tetragonal Pb2ZnSeTe2 in No. 119 / HSE / volume per atom: 38.3 A^3/atom